Relaxed structures from a DFT study of a Ga vacancy near the interface of pseudomorphic Al0.25Ga0.75N on GaN(0001)

They can include metastable forms and reference structures, such as a clean host or a free molecule. Learned potentials proposed many of the starting structures, and made any amorphous part.

A periodic cell (Al20Ga139N160, charge +3), relaxed in r2SCAN:
319
Lattice="12.7344 0 0 0 11.0283 0 0 0 25.7721" pbc="T T T"
N 0.004 1.841 0.723
N 3.187 1.84 0.682
N 6.37 1.84 0.723
N 9.555 1.84 0.673
N 1.593 4.597 0.724
N 4.779 4.596 0.723
N 7.962 4.595 0.719
N 11.147 4.596 0.719
N 0.002 7.353 0.675
N 3.184 7.356 0.719
N 6.37 7.354 0.674
N 9.555 7.355 0.721
N 1.595 10.111 0.724
N 4.776 10.111 0.723
N 7.965 10.109 0.719
N 11.143 10.109 0.719
Ga 1.599 0.924 1.337
Ga 4.775 0.923 1.337
Ga 7.971 0.923 1.332
Ga 11.139 0.921 1.333
Ga 0.001 3.679 1.344
Ga 3.186 3.674 1.337
Ga 6.373 3.679 1.342
Ga 9.556 3.671 1.335
Ga 1.588 6.44 1.336
Ga 4.783 6.441 1.332
Ga 7.958 6.438 1.332
Ga 11.151 6.437 1.336
Ga 0 9.185 1.334
Ga 3.186 9.191 1.342
Ga 6.372 9.186 1.332
Ga 9.555 9.191 1.348
N 1.603 0.925 3.314
N 4.783 0.924 3.314
N 7.976 0.924 3.3
N 11.149 0.921 3.301
N 0.006 3.681 3.308
N 3.19 3.681 3.316
N 6.378 3.683 3.306
N 9.563 3.676 3.303
N 1.595 6.443 3.307
N 4.783 6.445 3.3
N 7.967 6.439 3.299
N 11.154 6.437 3.305
N 0.004 9.192 3.302
N 3.19 9.193 3.307
N 6.377 9.193 3.3
N 9.562 9.194 3.311
Ga 0 1.845 3.912
Ga 3.195 1.845 3.921
Ga 6.389 1.845 3.909
Ga 9.565 1.842 3.93
Ga 1.59 4.606 3.917
Ga 4.792 4.609 3.909
Ga 7.975 4.601 3.919
Ga 11.151 4.601 3.929
Ga 0.003 7.36 3.933
Ga 3.19 7.358 3.925
Ga 6.379 7.356 3.922
Ga 9.561 7.355 3.923
Ga 1.596 10.105 3.911
Ga 4.784 10.104 3.914
Ga 7.97 10.114 3.92
Ga 11.152 10.114 3.931
N 0.005 1.847 5.888
N 3.203 1.85 5.937
N 6.4 1.85 5.886
N 9.577 1.843 5.902
N 1.589 4.61 5.899
N 4.799 4.617 5.887
N 7.98 4.601 5.888
N 11.164 4.598 5.904
N 0.007 7.368 5.907
N 3.19 7.368 5.903
N 6.383 7.358 5.891
N 9.567 7.355 5.893
N 1.598 10.108 5.888
N 4.784 10.102 5.895
N 7.973 10.116 5.891
N 11.158 10.119 5.909
Ga 1.574 0.909 6.446
Ga 4.833 0.907 6.449
Ga 7.991 0.921 6.51
Ga 11.161 0.924 6.532
Ga 0.008 3.672 6.529
Ga 3.199 3.732 6.451
Ga 6.392 3.691 6.501
Ga 9.568 3.683 6.516
Ga 7.976 6.437 6.508
Ga 11.153 6.436 6.521
Ga 1.596 6.453 6.515
Ga 4.788 6.458 6.509
Ga 0.009 9.2 6.533
Ga 3.182 9.203 6.524
Ga 6.39 9.191 6.505
Ga 9.563 9.19 6.513
N 1.618 0.933 8.457
N 4.824 0.922 8.476
N 7.993 0.926 8.482
N 11.197 0.928 8.521
N 0.029 3.643 8.527
N 3.205 3.717 8.48
N 6.385 3.691 8.477
N 9.575 3.68 8.484
N 1.601 6.447 8.487
N 7.971 6.437 8.475
N 11.165 6.43 8.492
N 4.775 6.462 8.483
N 0.032 9.223 8.522
N 3.164 9.232 8.523
N 6.377 9.201 8.475
N 9.563 9.188 8.482
Ga 3.221 1.859 8.662
Ga 9.589 1.847 9.106
Ga 6.417 1.86 9.081
Ga 1.594 4.618 9.091
Ga 4.812 4.629 9.082
Ga 7.989 4.605 9.104
Ga 11.165 4.59 9.118
Ga 9.565 7.346 9.108
Ga 0.008 7.371 9.109
Ga 3.181 7.379 9.111
Ga 6.387 7.36 9.089
Ga 4.792 10.105 9.086
Ga 7.975 10.112 9.101
Ga 11.141 10.107 9.119
Ga 0.064 1.807 9.157
Ga 1.591 10.178 9.156
N 6.401 1.861 11.049
N 6.38 7.352 11.05
N 4.766 10.12 11.05
N 9.621 1.835 11.066
N 11.212 4.536 11.081
N 1.597 4.611 11.055
N 4.797 4.629 11.05
N 7.986 4.585 11.065
N 9.563 7.317 11.068
N 0.004 7.401 11.067
N 3.151 7.44 11.079
N 7.951 10.112 11.066
N 11.101 10.087 11.072
N 0.224 1.599 11.229
N 1.486 10.417 11.227
N 1.475 0.853 11.746
Ga 8.041 0.913 11.713
Ga 0.069 3.613 11.738
Ga 6.398 3.7 11.713
Ga 9.581 3.669 11.721
Ga 7.971 6.417 11.715
Ga 11.162 6.412 11.716
Ga 1.565 6.504 11.723
Ga 4.779 6.522 11.713
Ga 6.397 9.158 11.714
Ga 9.53 9.153 11.708
Ga 3.147 9.297 11.736
Ga 5.085 0.767 11.801
Ga 11.159 0.85 11.752
Ga 3.199 4.025 11.806
Ga 12.669 9.227 11.752
N 1.531 0.883 13.354
N 4.729 0.929 13.631
N 3.17 3.634 13.633
N 6.357 3.675 13.639
N 12.728 3.653 13.649
N 3.157 9.193 13.646
N 9.52 9.171 13.645
N 7.967 0.93 13.659
N 11.069 0.907 13.68
N 9.54 3.627 13.668
N 1.546 6.439 13.664
N 4.785 6.448 13.656
N 7.911 6.441 13.663
N 11.161 6.429 13.664
N 6.342 9.15 13.658
N 12.687 9.128 13.68
Al 3.137 1.812 14.156
Ga 12.681 1.811 14.248
Ga 1.538 10.076 14.248
Al 9.525 1.832 14.294
Ga 6.374 1.856 14.315
Ga 1.551 4.596 14.319
Ga 4.795 4.6 14.314
Ga 7.959 4.594 14.303
Ga 11.123 4.582 14.301
Ga 3.164 7.345 14.302
Al 6.358 7.343 14.286
Ga 9.536 7.335 14.301
Al 12.706 7.33 14.294
Ga 4.754 10.074 14.317
Ga 7.942 10.098 14.304
Ga 11.098 10.082 14.322
N 3.135 1.811 16.053
N 9.529 1.828 16.17
N 6.341 1.866 16.237
N 12.726 1.851 16.19
N 1.547 4.566 16.237
N 4.786 4.565 16.236
N 7.911 4.567 16.241
N 11.16 4.563 16.238
N 6.348 7.343 16.165
N 12.72 7.338 16.17
N 3.165 7.382 16.235
N 9.536 7.374 16.242
N 1.599 10.096 16.189
N 4.726 10.085 16.235
N 7.969 10.082 16.241
N 11.088 10.077 16.251
Ga 1.576 0.911 16.843
Ga 4.732 0.919 16.834
Ga 3.163 3.64 16.834
Al 12.717 3.657 16.842
Al 3.158 9.187 16.841
Ga 7.947 0.91 16.869
Ga 11.117 0.91 16.854
Al 6.354 3.67 16.86
Ga 9.535 3.659 16.866
Ga 1.57 6.43 16.867
Ga 4.763 6.433 16.866
Ga 7.937 6.427 16.865
Ga 11.133 6.423 16.866
Ga 6.352 9.172 16.867
Al 9.529 9.175 16.863
Ga 12.715 9.173 16.854
N 6.353 3.669 18.735
N 12.722 3.661 18.722
N 3.163 9.185 18.721
N 9.534 9.181 18.741
N 1.613 0.931 18.783
N 4.719 0.935 18.779
N 7.975 0.931 18.807
N 11.099 0.932 18.796
N 3.17 3.619 18.779
N 9.537 3.631 18.807
N 1.547 6.441 18.805
N 4.793 6.444 18.804
N 7.911 6.445 18.807
N 11.163 6.443 18.807
N 6.349 9.146 18.805
N 12.725 9.146 18.796
Al 3.168 1.829 19.414
Ga 6.348 1.837 19.417
Al 9.538 1.831 19.418
Ga 12.722 1.836 19.419
Ga 1.574 4.577 19.412
Ga 4.765 4.581 19.416
Ga 7.94 4.585 19.425
Ga 11.139 4.582 19.421
Al 6.353 7.344 19.421
Al 12.723 7.345 19.418
Ga 3.17 7.354 19.42
Ga 9.538 7.35 19.426
Ga 1.584 10.1 19.419
Ga 4.75 10.102 19.413
Ga 7.95 10.098 19.426
Ga 11.124 10.098 19.418
N 3.174 1.833 21.295
N 9.543 1.832 21.3
N 6.358 7.347 21.303
N 12.727 7.348 21.3
N 6.355 1.87 21.366
N 12.728 1.87 21.367
N 1.552 4.569 21.363
N 4.796 4.57 21.366
N 7.917 4.571 21.373
N 11.17 4.57 21.369
N 3.175 7.388 21.369
N 9.543 7.384 21.373
N 1.616 10.088 21.366
N 4.732 10.088 21.363
N 7.982 10.085 21.373
N 11.102 10.085 21.368
Ga 1.591 0.919 21.982
Ga 4.759 0.918 21.98
Ga 7.957 0.919 21.979
Ga 11.129 0.918 21.979
Ga 3.175 3.662 21.98
Al 6.357 3.671 21.979
Ga 9.544 3.663 21.979
Al 12.728 3.671 21.979
Ga 1.577 6.431 21.977
Ga 4.773 6.432 21.979
Ga 7.944 6.432 21.982
Ga 11.143 6.432 21.98
Al 3.175 9.188 21.979
Ga 6.357 9.179 21.979
Al 9.543 9.185 21.98
Ga 12.727 9.178 21.98
N 1.625 0.938 23.936
N 4.737 0.938 23.935
N 7.99 0.938 23.934
N 11.106 0.937 23.934
N 3.18 3.633 23.936
N 9.549 3.634 23.933
N 6.363 3.674 23.872
N 12.733 3.674 23.872
N 1.554 6.45 23.932
N 4.806 6.45 23.934
N 7.921 6.451 23.936
N 11.175 6.451 23.934
N 6.362 9.149 23.934
N 12.732 9.149 23.934
N 3.18 9.189 23.871
N 9.548 9.188 23.871
Al 3.181 1.837 24.547
Ga 6.365 1.84 24.535
Al 9.549 1.837 24.542
Ga 12.732 1.841 24.536
Ga 1.586 4.592 24.536
Ga 4.776 4.591 24.535
Ga 7.954 4.591 24.533
Ga 11.144 4.592 24.534
Ga 3.18 7.354 24.532
Al 6.365 7.351 24.543
Ga 9.549 7.355 24.535
Al 12.732 7.35 24.543
Ga 1.592 10.106 24.536
Ga 4.769 10.106 24.535
Ga 7.961 10.105 24.533
Ga 11.136 10.105 24.534

A periodic cell (Al20Ga139N160, charge +4, net moment 1 μB), relaxed in r2SCAN:
319
Lattice="12.7344 0 0 0 11.0283 0 0 0 25.7721" pbc="T T T"
N 3.18 1.842 0.672
N 6.362 1.844 0.713
N 9.544 1.842 0.666
N 12.728 1.845 0.714
N 1.587 4.6 0.712
N 4.773 4.598 0.714
N 7.951 4.597 0.713
N 11.137 4.6 0.711
N 3.18 7.357 0.715
N 6.363 7.355 0.671
N 9.546 7.357 0.713
N 12.731 7.355 0.669
N 1.59 10.112 0.715
N 4.771 10.111 0.714
N 7.956 10.112 0.712
N 11.136 10.11 0.71
Ga 1.595 0.926 1.33
Ga 4.77 0.924 1.33
Ga 7.961 0.925 1.331
Ga 11.131 0.924 1.324
Ga 3.183 3.676 1.33
Ga 6.365 3.679 1.346
Ga 9.548 3.674 1.33
Ga 12.732 3.685 1.337
Ga 1.585 6.441 1.334
Ga 4.78 6.439 1.335
Ga 7.953 6.438 1.333
Ga 11.146 6.441 1.332
Ga 3.185 9.192 1.341
Ga 6.367 9.186 1.333
Ga 9.549 9.193 1.343
Ga 12.731 9.186 1.329
N 1.584 0.927 3.293
N 4.769 0.923 3.29
N 7.949 0.925 3.289
N 11.123 0.922 3.281
N 3.177 3.683 3.291
N 6.358 3.681 3.302
N 9.542 3.68 3.288
N 12.725 3.693 3.289
N 1.584 6.442 3.295
N 4.771 6.438 3.295
N 7.951 6.437 3.291
N 11.138 6.443 3.29
N 3.181 9.193 3.297
N 6.363 9.19 3.292
N 9.544 9.195 3.296
N 12.726 9.191 3.288
Ga 3.181 1.848 3.906
Ga 6.358 1.842 3.92
Ga 9.534 1.845 3.918
Ga 12.708 1.852 3.888
Ga 1.584 4.604 3.915
Ga 4.766 4.602 3.924
Ga 7.95 4.6 3.921
Ga 11.127 4.606 3.914
Ga 3.178 7.355 3.92
Ga 6.361 7.354 3.924
Ga 9.54 7.357 3.92
Ga 12.725 7.357 3.924
Ga 1.583 10.108 3.901
Ga 4.773 10.113 3.914
Ga 7.951 10.116 3.918
Ga 11.133 10.114 3.913
N 12.693 1.864 5.841
N 3.18 1.848 5.873
N 6.354 1.842 5.886
N 9.529 1.846 5.876
N 1.587 4.605 5.885
N 4.764 4.601 5.894
N 7.947 4.597 5.881
N 11.125 4.609 5.875
N 3.179 7.36 5.888
N 6.362 7.351 5.883
N 9.542 7.358 5.88
N 12.728 7.36 5.891
N 1.587 10.11 5.87
N 4.777 10.111 5.881
N 7.956 10.116 5.878
N 11.138 10.113 5.879
Ga 1.551 0.944 6.392
Ga 4.771 0.916 6.49
Ga 7.946 0.923 6.508
Ga 11.117 0.927 6.482
Ga 3.174 3.684 6.495
Ga 6.361 3.68 6.51
Ga 9.539 3.682 6.504
Ga 12.716 3.696 6.483
Ga 1.588 6.443 6.505
Ga 4.772 6.441 6.511
Ga 7.956 6.433 6.507
Ga 11.13 6.441 6.505
Ga 3.188 9.198 6.487
Ga 6.375 9.187 6.497
Ga 9.544 9.193 6.502
Ga 12.726 9.198 6.489
N 1.51 0.968 8.33
N 11.108 0.923 8.447
N 4.749 0.906 8.483
N 7.932 0.922 8.474
N 3.166 3.66 8.507
N 6.352 3.677 8.48
N 9.542 3.68 8.468
N 12.72 3.706 8.452
N 1.591 6.445 8.478
N 4.763 6.439 8.482
N 7.962 6.426 8.469
N 11.142 6.449 8.472
N 0.015 9.216 8.497
N 3.188 9.216 8.484
N 6.388 9.176 8.456
N 9.556 9.192 8.471
Ga 3.105 1.798 8.934
Ga 1.593 10.2 8.93
Ga 12.691 1.863 9.018
Ga 6.344 1.841 9.098
Ga 9.525 1.845 9.091
Ga 1.573 4.608 9.081
Ga 4.769 4.598 9.086
Ga 7.954 4.593 9.101
Ga 11.124 4.608 9.088
Ga 6.379 7.342 9.091
Ga 3.177 7.368 9.095
Ga 9.544 7.354 9.098
Ga 12.731 7.363 9.076
Ga 4.825 10.085 9.094
Ga 7.965 10.112 9.091
Ga 11.133 10.125 9.075
N 2.976 0.838 10.809
N 2.355 10.787 10.803
N 12.53 1.958 10.958
N -0.001 7.363 11.048
N 11.15 10.129 11.05
N 6.309 1.829 11.065
N 9.527 1.835 11.053
N 1.579 4.627 11.059
N 4.771 4.604 11.059
N 7.953 4.573 11.063
N 11.133 4.594 11.055
N 6.403 7.319 11.05
N 9.555 7.347 11.065
N 3.173 7.399 11.068
N 4.937 10.021 11.061
N 7.99 10.116 11.054
Ga 7.947 0.915 11.711
Ga 11.1 0.917 11.732
Ga 6.369 3.664 11.713
Ga 9.54 3.664 11.71
Ga 12.728 3.713 11.725
Ga 7.973 6.399 11.715
Ga 11.109 6.4 11.719
Ga 1.584 6.499 11.73
Ga 4.81 6.482 11.711
Ga 6.473 9.13 11.729
Ga 3.355 9.199 11.745
Ga 9.523 9.179 11.704
Ga 4.859 0.775 11.759
Ga 3.173 4.024 11.832
Ga 12.436 9.037 11.833
N 0 3.682 13.647
N 6.37 3.672 13.646
N 3.197 9.191 13.646
N 9.566 9.19 13.642
N 4.751 0.923 13.667
N 7.987 0.933 13.661
N 11.106 0.935 13.668
N 3.188 3.644 13.666
N 9.554 3.637 13.662
N 1.568 6.448 13.672
N 7.938 6.444 13.667
N 4.812 6.452 13.66
N 11.181 6.452 13.664
N 0.003 9.149 13.679
N 6.389 9.143 13.678
N 1.621 0.94 13.906
Ga 6.386 1.841 14.309
Al 9.54 1.843 14.287
Al 3.234 1.851 14.3
Ga 12.693 1.86 14.311
Ga 1.565 4.598 14.335
Ga 4.819 4.609 14.325
Ga 7.969 4.593 14.304
Ga 11.129 4.596 14.307
Al 0.003 7.322 14.315
Ga 3.195 7.341 14.314
Al 6.386 7.345 14.296
Ga 9.552 7.35 14.307
Ga 1.609 10.078 14.312
Ga 4.805 10.093 14.329
Ga 7.97 10.109 14.311
Ga 11.121 10.129 14.336
N 3.195 1.843 16.174
N 9.551 1.836 16.169
N 6.369 1.871 16.245
N 7.93 4.573 16.245
N 11.175 4.578 16.245
N 0.003 7.35 16.181
N 6.371 7.346 16.175
N 3.188 7.386 16.247
N 9.554 7.387 16.246
N 1.626 10.081 16.249
N 7.997 10.09 16.249
N 12.73 1.876 16.254
N 1.563 4.577 16.256
N 4.808 4.577 16.25
N 4.751 10.087 16.254
N 11.116 10.091 16.258
Ga 1.599 0.923 16.865
Ga 4.781 0.918 16.876
Ga 7.969 0.92 16.87
Ga 11.129 0.925 16.877
Ga 3.188 3.674 16.879
Al 6.374 3.673 16.864
Ga 9.55 3.666 16.867
Al 12.73 3.681 16.87
Ga 1.591 6.441 16.879
Ga 4.79 6.439 16.875
Ga 7.957 6.432 16.868
Ga 11.145 6.434 16.873
Ga -0.001 9.178 16.879
Al 3.192 9.185 16.869
Ga 6.379 9.175 16.872
Al 9.55 9.185 16.868
N 0 3.676 18.746
N 6.367 3.675 18.743
N 3.184 9.189 18.745
N 9.552 9.189 18.746
N 1.626 0.937 18.806
N 4.743 0.937 18.813
N 7.992 0.938 18.812
N 11.11 0.938 18.816
N 3.184 3.638 18.815
N 9.551 3.637 18.811
N 1.561 6.452 18.816
N 4.809 6.452 18.815
N 7.927 6.451 18.811
N 11.176 6.452 18.814
N 0.001 9.152 18.816
N 6.369 9.151 18.813
Ga 0.001 1.845 19.426
Al 3.184 1.837 19.424
Ga 6.369 1.845 19.426
Al 9.549 1.839 19.424
Ga 1.585 4.591 19.429
Ga 4.784 4.591 19.428
Ga 7.954 4.591 19.424
Ga 11.146 4.591 19.427
Al 0 7.351 19.425
Ga 3.185 7.359 19.43
Al 6.37 7.351 19.423
Ga 9.55 7.358 19.426
Ga 1.6 10.107 19.427
Ga 4.772 10.104 19.427
Ga 7.966 10.106 19.426
Ga 11.136 10.105 19.428
N 3.182 1.838 21.306
N 9.55 1.839 21.307
N 0 7.353 21.308
N 6.367 7.352 21.307
N 0 1.876 21.375
N 6.366 1.876 21.376
N 1.559 4.577 21.377
N 4.807 4.577 21.377
N 7.925 4.577 21.375
N 11.174 4.577 21.376
N 3.183 7.391 21.378
N 9.55 7.39 21.376
N 1.624 10.092 21.376
N 4.742 10.091 21.376
N 7.991 10.091 21.376
N 11.11 10.091 21.377
Ga 1.598 0.924 21.98
Ga 4.768 0.924 21.979
Ga 7.964 0.923 21.978
Ga 11.135 0.924 21.979
Al -0.001 3.677 21.979
Ga 3.184 3.669 21.98
Al 6.367 3.677 21.979
Ga 9.549 3.67 21.978
Ga 1.585 6.438 21.98
Ga 4.782 6.438 21.98
Ga 7.952 6.437 21.979
Ga 11.148 6.438 21.978
Ga 0 9.184 21.979
Al 3.184 9.191 21.981
Ga 6.367 9.183 21.979
Al 9.55 9.191 21.979
N 1.621 0.942 23.936
N 4.736 0.941 23.935
N 7.988 0.941 23.933
N 11.103 0.942 23.934
N 3.179 3.639 23.935
N 9.545 3.64 23.933
N 6.363 3.679 23.872
N 12.73 3.679 23.872
N 1.553 6.456 23.935
N 4.805 6.455 23.935
N 7.92 6.455 23.934
N 11.172 6.456 23.934
N 3.18 9.193 23.873
N 6.363 9.152 23.934
N 9.546 9.192 23.871
N 12.731 9.153 23.934
Al 3.178 1.841 24.541
Ga 6.361 1.845 24.529
Al 9.544 1.841 24.537
Ga 12.728 1.845 24.53
Ga 1.583 4.597 24.529
Ga 4.774 4.596 24.53
Ga 7.949 4.596 24.53
Ga 11.139 4.597 24.528
Ga 3.178 7.358 24.531
Al 6.362 7.354 24.541
Ga 9.544 7.358 24.529
Al 12.729 7.355 24.539
Ga 1.59 10.11 24.531
Ga 4.768 10.11 24.53
Ga 7.957 10.11 24.529
Ga 11.133 10.11 24.527

A periodic cell (Al20Ga139N160, net moment 1 μB), relaxed in r2SCAN:
319
Lattice="12.7344 0 0 0 11.0283 0 0 0 25.7721" pbc="T T T"
N 3.182 1.839 0.666
N 6.366 1.841 0.712
N 9.549 1.839 0.667
N 12.733 1.841 0.711
N 1.589 4.595 0.712
N 4.776 4.595 0.712
N 7.956 4.595 0.713
N 11.142 4.595 0.712
N 3.183 7.354 0.712
N 6.366 7.352 0.667
N 9.549 7.354 0.713
N 12.732 7.353 0.666
N 1.592 10.109 0.711
N 4.773 10.109 0.712
N 7.959 10.109 0.712
N 11.139 10.109 0.712
Ga 1.595 0.923 1.336
Ga 4.769 0.923 1.337
Ga 7.963 0.922 1.338
Ga 11.135 0.923 1.337
Ga 3.182 3.671 1.337
Ga 9.549 3.671 1.338
Ga 12.733 3.677 1.349
Ga 1.585 6.437 1.337
Ga 4.779 6.437 1.338
Ga 7.952 6.436 1.339
Ga 11.146 6.437 1.338
Ga 3.182 9.191 1.349
Ga 6.366 9.184 1.338
Ga 9.549 9.19 1.349
Ga 12.733 9.185 1.337
Ga 6.366 3.677 1.35
N 1.592 0.921 3.29
N 4.772 0.921 3.292
N 7.959 0.92 3.293
N 11.138 0.921 3.291
N 3.182 3.675 3.292
N 6.366 3.677 3.301
N 9.549 3.675 3.293
N 12.732 3.678 3.299
N 1.588 6.436 3.291
N 4.776 6.435 3.293
N 7.955 6.434 3.294
N 11.142 6.435 3.293
N 3.182 9.19 3.299
N 6.366 9.188 3.292
N 9.548 9.19 3.3
N 12.732 9.188 3.291
Ga 3.182 1.839 3.931
Ga 6.366 1.838 3.931
Ga 9.549 1.839 3.934
Ga 12.732 1.838 3.928
Ga 1.591 4.597 3.929
Ga 4.773 4.596 3.931
Ga 7.958 4.595 3.933
Ga 11.14 4.596 3.931
Ga 3.182 7.351 3.93
Ga 6.365 7.352 3.936
Ga 9.549 7.351 3.932
Ga 12.733 7.352 3.933
Ga 1.589 10.11 3.928
Ga 4.775 10.11 3.928
Ga 7.957 10.11 3.932
Ga 11.141 10.11 3.928
N 3.183 1.839 5.883
N 6.366 1.838 5.886
N 9.548 1.839 5.887
N 12.732 1.839 5.881
N 1.591 4.598 5.882
N 4.774 4.596 5.886
N 7.957 4.595 5.888
N 11.14 4.596 5.885
N 3.182 7.352 5.884
N 6.365 7.352 5.889
N 9.549 7.351 5.887
N 12.732 7.352 5.886
N 1.59 10.109 5.881
N 4.776 10.109 5.881
N 7.957 10.11 5.886
N 11.139 10.109 5.881
Ga 1.589 0.92 6.514
Ga 4.774 0.918 6.52
Ga 7.957 0.919 6.525
Ga 11.141 0.918 6.52
Ga -0.001 3.678 6.52
Ga 3.18 3.678 6.52
Ga 6.364 3.676 6.526
Ga 9.55 3.676 6.526
Ga 1.59 6.435 6.525
Ga 4.772 6.433 6.525
Ga 7.957 6.432 6.525
Ga 11.141 6.433 6.525
Ga 3.183 9.191 6.518
Ga 6.365 9.191 6.524
Ga 9.549 9.19 6.523
Ga 12.731 9.191 6.518
N 1.589 0.92 8.467
N 4.773 0.916 8.47
N 7.957 0.919 8.48
N 11.141 0.915 8.469
N 0.002 3.68 8.471
N 3.177 3.679 8.47
N 6.363 3.675 8.483
N 9.551 3.675 8.481
N 1.59 6.439 8.48
N 4.771 6.433 8.48
N 7.957 6.43 8.479
N 11.142 6.433 8.48
N 3.185 9.194 8.47
N 6.366 9.189 8.478
N 9.548 9.188 8.48
N 12.728 9.194 8.468
Ga 0.008 1.833 9.116
Ga 3.17 1.833 9.111
Ga 6.36 1.834 9.117
Ga 9.555 1.835 9.115
Ga 1.591 4.599 9.113
Ga 4.766 4.593 9.117
Ga 7.958 4.592 9.116
Ga 11.146 4.593 9.118
Ga 9.549 7.349 9.115
Ga 3.181 7.359 9.116
Ga 6.365 7.351 9.113
Ga 12.732 7.36 9.114
Ga 1.588 10.123 9.107
Ga 4.774 10.111 9.112
Ga 7.956 10.109 9.114
Ga 11.142 10.111 9.112
N 3.319 1.919 11.014
N 12.602 1.912 11.017
N 1.588 9.947 11.011
N 6.37 1.831 11.075
N 9.544 1.833 11.069
N 1.592 4.613 11.073
N 4.771 4.604 11.075
N 7.96 4.592 11.074
N 11.137 4.603 11.075
N 9.545 7.348 11.073
N 3.189 7.352 11.075
N 6.369 7.351 11.068
N 12.725 7.353 11.07
N 4.787 10.106 11.072
N 7.955 10.107 11.072
N 11.133 10.106 11.071
Ga 4.769 0.903 11.719
Ga 7.96 0.914 11.711
Ga 11.148 0.906 11.715
Ga 0.015 3.679 11.704
Ga 3.164 3.684 11.717
Ga 6.362 3.672 11.697
Ga 9.553 3.669 11.707
Ga 1.588 6.448 11.709
Ga 4.78 6.438 11.711
Ga 7.956 6.429 11.71
Ga 11.138 6.436 11.711
Ga 3.198 9.205 11.708
Ga 6.371 9.185 11.711
Ga 9.545 9.187 11.7
Ga 12.716 9.201 11.717
N 6.367 3.676 13.648
N 9.549 9.19 13.65
N 4.753 0.934 13.676
N 7.99 0.934 13.673
N 11.103 0.933 13.674
N 9.55 3.639 13.671
N -0.001 3.686 13.651
N 3.185 3.653 13.675
N 1.56 6.455 13.673
N 4.809 6.455 13.673
N 7.927 6.451 13.672
N 11.169 6.453 13.673
N 3.189 9.189 13.652
N 6.366 9.155 13.674
N 12.725 9.151 13.675
N 1.621 0.938 13.937
Ga 6.375 1.84 14.288
Al 9.545 1.838 14.275
Al 3.232 1.868 14.283
Ga 12.693 1.861 14.288
Ga 1.59 4.599 14.293
Ga 4.782 4.603 14.288
Ga 7.959 4.595 14.286
Ga 11.137 4.6 14.287
Ga 3.186 7.348 14.289
Al 12.729 7.348 14.276
Al 6.369 7.354 14.277
Ga 9.547 7.353 14.289
Ga 1.589 10.064 14.29
Ga 4.777 10.109 14.296
Ga 7.958 10.108 14.29
Ga 11.137 10.108 14.295
N 3.193 1.845 16.18
N 9.549 1.839 16.17
N 6.368 1.875 16.245
N 1.56 4.58 16.249
N 4.807 4.58 16.245
N 7.927 4.577 16.244
N 11.171 4.579 16.245
N 3.184 7.388 16.246
N 6.367 7.353 16.171
N 9.549 7.389 16.246
N 12.732 7.352 16.171
N 7.989 10.092 16.247
N 11.109 10.091 16.25
N 12.725 1.879 16.253
N 1.621 10.083 16.254
N 4.745 10.091 16.25
Ga 1.597 0.924 16.844
Al 6.367 3.677 16.846
Ga 9.549 3.67 16.85
Al 12.731 3.683 16.849
Al 9.548 9.19 16.848
Ga 4.776 0.92 16.856
Ga 7.965 0.923 16.852
Ga 11.13 0.922 16.855
Ga 3.184 3.679 16.855
Ga 1.584 6.44 16.852
Ga 4.783 6.438 16.852
Ga 7.952 6.436 16.85
Ga 11.146 6.438 16.851
Al 3.187 9.187 16.851
Ga 6.368 9.182 16.853
Ga 12.728 9.18 16.855
N 6.366 3.677 18.737
N 12.733 3.678 18.739
N 3.183 9.19 18.74
N 9.549 9.191 18.739
N 1.624 0.939 18.802
N 4.742 0.938 18.809
N 7.991 0.939 18.808
N 11.107 0.938 18.809
N 3.183 3.64 18.809
N 9.549 3.638 18.806
N 1.558 6.454 18.808
N 4.808 6.453 18.807
N 7.925 6.452 18.807
N 11.174 6.453 18.807
N 6.367 9.152 18.808
N 12.732 9.152 18.809
Ga -0.001 1.845 19.411
Al 3.182 1.839 19.41
Ga 6.367 1.846 19.414
Al 9.549 1.839 19.412
Ga 1.585 4.594 19.414
Ga 4.782 4.593 19.414
Ga 7.952 4.592 19.412
Ga 11.146 4.593 19.413
Ga 3.183 7.359 19.414
Al 6.367 7.353 19.412
Ga 9.549 7.359 19.413
Al 12.733 7.352 19.413
Ga 1.596 10.108 19.411
Ga 4.769 10.106 19.415
Ga 7.964 10.107 19.414
Ga 11.134 10.106 19.414
N 3.182 1.839 21.298
N 9.549 1.839 21.3
N -0.001 7.353 21.3
N 6.366 7.353 21.3
N -0.001 1.877 21.368
N 6.366 1.877 21.37
N 1.558 4.577 21.369
N 4.807 4.577 21.369
N 7.925 4.577 21.369
N 11.174 4.577 21.369
N 3.183 7.391 21.37
N 9.549 7.391 21.369
N 1.623 10.091 21.368
N 4.741 10.091 21.37
N 7.991 10.091 21.37
N 11.108 10.091 21.37
Ga 1.597 0.924 21.974
Ga 4.768 0.924 21.974
Ga 7.964 0.923 21.975
Ga 11.135 0.924 21.974
Ga 3.182 3.669 21.974
Al 6.366 3.677 21.975
Ga 9.549 3.669 21.975
Al 12.733 3.677 21.974
Ga 1.584 6.438 21.975
Ga 4.781 6.438 21.975
Ga 7.951 6.437 21.974
Ga 11.148 6.438 21.975
Ga -0.001 9.184 21.974
Al 3.182 9.191 21.975
Ga 6.366 9.183 21.975
Al 9.549 9.191 21.975
N 1.625 0.94 23.929
N 4.739 0.94 23.929
N 7.992 0.94 23.93
N 11.106 0.94 23.929
N 3.182 3.636 23.929
N 9.549 3.636 23.93
N 6.366 3.677 23.867
N 12.733 3.677 23.866
N 1.556 6.454 23.929
N 4.809 6.454 23.93
N 7.923 6.454 23.93
N 11.176 6.454 23.929
N 3.182 9.191 23.866
N 6.366 9.15 23.93
N 9.549 9.191 23.866
N 12.733 9.151 23.929
Al 3.182 1.839 24.541
Ga 6.366 1.843 24.533
Al 9.549 1.839 24.542
Ga 12.733 1.843 24.532
Ga 1.587 4.593 24.532
Ga 4.778 4.594 24.533
Ga 7.954 4.594 24.534
Ga 11.145 4.594 24.533
Ga 3.182 7.357 24.533
Al 6.366 7.353 24.542
Ga 9.549 7.357 24.534
Al 12.733 7.353 24.541
Ga 1.594 10.108 24.532
Ga 4.77 10.108 24.533
Ga 7.961 10.108 24.533
Ga 11.137 10.108 24.533
